Computed values

Crystal & Symmetry & Functional & Remark & net spin moment [Bohr magnetons per atom] \\
\hline
K2Na2ZnAs2 & R-3m & r²SCAN & - & 0.00 \\
LiFe3O6 & R3, rhombohedral & r²SCAN & - & 0.00 \\
TiBe5 & P6/mmm & r²SCAN & - & 0.00 \\
V2Bi & I4/mmm, tetragonal & r²SCAN & the magnetic order is undecided & 0.00 \\
La2FeN3 & Immm, orthorhombic & r²SCAN & - & 0.00 \\
Fe2VF6 & P4_2/mnm, tetragonal & r²SCAN & - & 0.00 \\
Sr2CdSb2 & Cmc21 & HSE06 & - & 0.00 \\
MgGa2Te2Br2 & P3m1 & r²SCAN+rVV10 & - & 0.00 \\
HfNi2ZnSb2 & R3m, rhombohedral & r²SCAN & - & 0.00 \\
KSiBO4 & C2 & HSE06 & - & 0.00 \\
KNaMnSi4O10 & P-1 & r²SCAN+U & - & 0.00 \\
chalcopyrite CuInSe2 & I-42d, tetragonal & r²SCAN+rVV10 & - & 0.00 \\